gas-phase dissociative ionization e⁻ + Ge(CH2Ph)Cl3 → Ge(CH2Ph)Cl2⁺ + Cl + 2 e⁻ by B2GP-PLYP-D3(BJ)//ωB97X-D3(BJ) (remark: not checked against measurements) => 0 K thermochemical limit for the reaction 11.21 eV
methyl-functionalized amorphous SiO2 (model of SiOCH) with 2.8 Si-CH3/nm² and 1.4 OH/nm², reaction O-H* + Ta(NtBu)(NMe2)3 → O-Ta(NHtBu)(NMe2)3* (Ta(NtBu)(NMe2)3 = (tert-butylimido)tris(dimethylamido)tantalum) at a full inhibitor layer of (dimethylamino)trimethylsilane (bound by SiMe3(NMe2) + H* → SiC3H9* + C2H7N; 0.7 per nm²), surface cell area 1.45 nm², p = 10 Pa by transition-state theory on ωB97M-V//r2SCAN+rVV10 (remark: not checked against measurements; one patch of a glass that a learned potential made; the product can fall back, so it assumes a further step that takes 1 s; the slab may have a lower form; with estimated vibrations) => log₁₀ of the net reaction rate per surface site (s⁻¹) at 150 °C, side reactions ignored -3.5, log₁₀ of the net reaction rate per surface site (s⁻¹) at 250 °C, side reactions ignored -4.2, log₁₀ of the net reaction rate per surface site (s⁻¹) at 350 °C, side reactions ignored -6.3
bilayer of GaSe-type In2SSe (Se-In-In-S from the bottom) on InSe in AbbA CbbC stacking, registry given bottom first, anions in caps, strained to a shared lattice constant a by HSE06-D3(BJ) on r2SCAN+rVV10 geometries (remark: not checked against measurements) => electrostatic potential difference (vacuum above minus vacuum below) -182.1 mV
aqueous oxidation of the Si-Si bond of SiH-Si across the dimer of a nine-atom cage cut from Si(100) and capped with H (a cluster model of silicon) by HO2⁻, extra explicit H2O: 3, etchant: 1 mol/L, path: alternative to lowest found, mechanism: multistep oxidation by r2SCAN-D4/SMD//B3LYP-D4 (remark: this method missed its lab check) => maximum Gibbs energy rise from the reactants or any minimum to a later transition state at 25 °C 29.6 kJ/mol
isolated system of one neutral hydrogen atom and one neutral molybdenum atom, collision: head-on, energy: CM frame, electronic state: lowest found by scalar-relativistic LDA (remark: not checked against measurements) => distance of closest approach r0 at E = 1000 eV 0.1849 angstrom, distance of closest approach r0 at E = 3000 eV 0.0986 angstrom
gaseous PtCp(OH), name: (cyclopentadienyl)(hydroxo)platinum by ωB97X-D3(BJ) => zero-point vibrational energy 2.679 eV
bare monoclinic HfO2(-111), surface Hf atom (bonded to 6 O, and to F of the adsorbate; 0.9 Å below the adsorbate-free surface's top heavy atom; one of 2 alike) beside intact adsorbed octafluorocyclobutane, coverage 0.76 per nm² by PBEsol ΔSCF on r2SCAN+rVV10 geometries (remark: its lab check passed, but had no case like this; less sure for a transition metal in a compound) => XPS chemical shift of Hf 4f7/2 from the substrate component -0.03 eV
the aqueous oxidation of the Ge-H bond of Ge(SiH3)F2-H (a cluster model of SiGe) by peracetic acid, 3 further explicit waters, etchant at 1 mol/L, multistep oxidation by LC-ωPBE-D3(BJ)/SMD//B3LYP-D4 (remark: this method missed its lab check) => free energy of the pre-reaction complex with respect to the isolated reactants at 25 °C 23.6 kJ/mol, free energy ΔG of the reaction intermediate referenced to infinitely separated reactants (adduct, 25 °C) 40.7 kJ/mol, TS2 free energy relative to the sum of the isolated reactants (H-O forms as Ge-H and O-O break with H transfer, T = 25 °C) 151.8 kJ/mol, ΔGPC relative to isolated reactants (T = 25 °C) -368.0 kJ/mol
distorted form of the adsorbate-free c-TaN(100) surface, reacted trisilylamine (split into SiH2 (on N and Ta), 3 × H (on Ta) and H4NSi2 (on N and Ta)), surface coverage 0.65 nm⁻² by r2SCAN on r2SCAN+rVV10 geometries (remark: the thin slab distorts; the surface is metastable, as it has a lower form; other products may be lower) => WF after adsorption 3.89 eV
aqueous oxidation of the Si-H bond of Si(OH)-H on an edge of a ten-atom cage cut from silicon and capped with H, as on a (100) face (a cluster model of silicon) by HO2⁻, 3 extra explicit H2O, [etchant] = 1 M, multistep oxidation pathway by ωB97M-V/SMD//B3LYP-D4 (remark: this method missed its lab check; probably too high, as this functional overestimates saddles with a long O-O bond) => gas-phase electronic component of the free-energy barrier at 25 °C 51.9 kJ/mol, implicit solvation contribution to the free energy barrier at 25 °C 13.3 kJ/mol, vibrational zero-point term in the activation Gibbs energy at T = 25 °C -7.2 kJ/mol, thermal contribution to the activation enthalpy (excluding zero-point energy) at 25 °C -0.8 kJ/mol, activation entropy term −TΔS‡ at 25 °C 4.0 kJ/mol
gaseous ZrCl(OH)3, name: chlorotrihydroxozirconium by r2SCAN-D4//ωB97X-D3(BJ) (remark: not checked against measurements; the ion is at best metastable) => first VDE of the corresponding monoanion 1.45 eV
the reaction Al(C2H5)Cl* → AlCl* + C2H5* on Al-terminated Al3Ti(110) by r2SCAN+rVV10//rev-vdW-DF2 (remark: this method puts whole depositions too far uphill) => surface reaction energy ΔE, each adsorbate in its own cell 0.51 eV
substitutional Mg on Al sites at the Σ3 (112)[1-10] STGB in CsCl-structured NiAl, solute coverage 2.49 atoms/nm² by r2SCAN meta-GGA => minimum Mg-Ni internuclear distance 2.51 angstrom, minimum Mg-Al internuclear distance 2.62 angstrom, QTAIM (Bader) atomic charge of the Mg solute 1.58 e, additional expansion perpendicular to the boundary plane vs. the clean boundary 0.04 angstrom
the gas-phase reaction B(NEtMe)3 → B(NHMe)(NEtMe)2 + C2H4 by CCSD(T)//PBE0-D3(BJ) (remark: not checked against measurements) => reaction enthalpy ΔHr at T = 298 K 73.5 kJ/mol
bare Ru(0001), bis(acetylacetonato)dicarbonylruthenium adsorbed on a full inhibitor layer of (dimethylamino)trimethylsilane (bound by SiMe3(NMe2) → SiC5H14N* + ½ H2; 1.9 per nm²), 1.57 nm² cell by transition-state theory on r2SCAN+rVV10 (remark: not checked against measurements; the inhibitors move aside, over an unknown barrier; with estimated vibrations) => activation energy for molecular desorption from the Arrhenius equation at 250 °C 1.62 eV, log10 of the frequency factor for molecular desorption in s⁻¹ at 250 °C 20.4, log10[k_des,mol (s⁻¹)] at 150 °C 1.1, log10[k_des,mol (s⁻¹)] at 250 °C 4.8, log10[k_des,mol (s⁻¹)] at 350 °C 7.3
cubic TiN (titanium mononitride) (space group Fm-3m, cubic), under (001)[100] shear, all other stress components relaxed by r2SCAN meta-GGA => relative volume change at 21% shear strain 0.6 %, relative volume change at 24.5% shear strain 1.1 %, relative volume change at 28% shear strain 2.1 %, relative volume change at 31.5% shear strain 3.8 %, relative volume change at 35% shear strain 6.3 %